DFT results

When Ti₄InC₂Te in P-6m2 is calculated with DFT (r2SCAN), the optical absorption per unit volume of a small spherical particle in water between 400 and 700 nm is 15 μm²/μm³ and the optical absorption per unit volume of a small spherical particle in water between 700 and 1350 nm is 5.7 μm²/μm³.
When HfPt6Sn in P4/mmm is calculated with DFT (r2SCAN), the optical absorption per unit volume of a small spherical particle in water between 400 and 700 nm is 8.6 μm²/μm³ and the optical absorption per unit volume of a small spherical particle in water between 700 and 1350 nm is 2.1 μm²/μm³.
We ran DFT (r2SCAN) on YMgZn in Pnma and found that its optical absorption per unit volume of a small spherical particle in water between 400 and 700 nm is 18 μm²/μm³ and its optical absorption per unit volume of a small spherical particle in water between 700 and 1350 nm is 7.2 μm²/μm³.
When AgInSe₂ in R3m is calculated with r²SCAN+rVV10, the optical absorption per unit volume of a small spherical particle in water between 400 and 700 nm is 7.4 μm²/μm³ and the optical absorption per unit volume of a small spherical particle in water between 700 and 1350 nm is 3.2 μm²/μm³.